ReF₆ adsorbed on the hydroxylated α-Al₂O₃ (0001) surface (15.3 bridging OH nm⁻²) (not dissociated, surface concentration 0.73E14 cm-2) was studied in r2SCAN+rVV10 (remark: a bond of the surface opens), where its surface deformation energy equals 3.93 eV, its adsorbate strain energy (distortion/interaction analysis) equals 3.41 eV, its interaction energy between the deformed adsorbate and the deformed surface equals -8.58 eV and its dispersion component of the adsorption energy from the nonlocal correlation functional equals -0.43 eV.
Within r2SCAN+rVV10, SiH2(NEt2)2 adsorbed on α-quartz SiO2(0001) with 9.7 geminal silanols per nm² (not dissociated, surface concentration 0.70E14 cm-2) is found to have a surface deformation energy of 0.40 eV, an adsorbate strain energy (distortion/interaction analysis) of 0.15 eV, an interaction energy between the deformed adsorbate and the deformed surface of -1.34 eV and a dispersion component of the adsorption energy from the nonlocal correlation functional of -0.45 eV.
Within r2SCAN+rVV10, Me2AlCl on Si(111) whose top Si atoms each carry one Cl (not dissociated, surface concentration 0.87E14 cm-2) is found to have a surface deformation energy of 0.00 eV, an adsorbate strain energy (distortion/interaction analysis) of 0.01 eV, an interaction energy between the deformed adsorbate and the deformed surface of -0.39 eV and a dispersion component of the adsorption energy from the nonlocal correlation functional of -0.24 eV.